Ag4IClBr2 in I-4, No. 82 | LDA | conduction-band effective mass 0.19 m0
vanadium tungsten phosphide VWP2 in Pmc21, No. 26 | r²SCAN | formation energy from the elements -0.66 eV/atom
CuSiAsSe in R3m, No. 160 | HSE06 | lowest zone-center optical phonon frequency (negative if imaginary) 64.93 cm⁻¹
CdZnSeTe in R3m, No. 160 | PET-OMAD-S (machine-learned potential) | arithmetic mean of the Voigt and Reuss shear moduli 18.33 GPa | Hill-averaged Young's modulus 48.96 GPa | elastic constant C11 79.73 GPa | elastic constant C12 37.53 GPa | elastic constant C13 31.34 GPa | elastic constant C33 86.04 GPa
Ta5Fe in P4/mmm, -1.2% biaxial strain in the (100) plane | PET-OMat-S (machine-learned potential) | ΔE vs. the undeformed cell 3.122 meV per atom | avg. in-plane stress (+ = tension) -2.503 GPa
Cs-Mg-Bi compound CsMg4Bi3 in P4/mmm, No. 123 | HSE06 | volume per atom 34.0 Å³/atom
SrNiSi2 in R3m | PBEsol | density of states N(E) averaged over approximately E_F ± 0.2 eV 0.383 states/eV per atom | Fermi velocity averaged over the Fermi surface 4.296 10⁵ m/s | arithmetic mean of the Voigt and Reuss shear moduli 44.25 GPa | Hill-averaged Young's modulus 113.1 GPa | elastic constant C11 175.1 GPa | elastic constant C12 80.04 GPa
Ag3AsSe4 in P-43m, No. 215, -2.4% biaxial strain parallel to (111), zero out-of-plane strain | MGGAC (remark: doubtful) | density of states N(E) averaged over approximately E_F ± 0.2 eV 0.297 states/eV per atom
Cu3Al in Pmm2 | r²SCAN | volume per atom 12.1 Å³/atom
GaB2N2P in I-4m2, No. 119, (110) biaxial strain, ε = -1.5% | PBEsol | volume per atom 9.4 Å³/atom
thortveitite (Sc2Si2O7) in C2/m, No. 12, (001) biaxial strain, ε = -1.2% | HSE06 | theoretical bandgap energy 6.45 eV
ordered InSb0.25As0.75 in Pm-3m, No. 221 | HSE06 (remark: doubtful: the k-mesh, or the interpolation on it, may be too coarse) | density of states N(E) averaged over approximately E_F ± 0.2 eV 0.362 states/eV per atom
strontium gallium oxide Sr2Ga2O5 in C2/m, No. 12 | r²SCAN+D3(BJ)-ATM | theoretical bandgap energy 3.34 eV
Sc2InAlGa2N6 in Pm, No. 6 | SevenNet-l3i5 (machine-learned potential) | bulk modulus B 142 GPa
cadmium indium tin oxide CdIn2SnO6 in R3, No. 146 | r²SCAN+D3(BJ) | formation energy from the elements -1.77 eV/atom
D019 Ti3Ga in P63/mmc, No. 194 | PBEsol | lowest zone-center optical phonon frequency (negative if imaginary) 133.4 cm⁻¹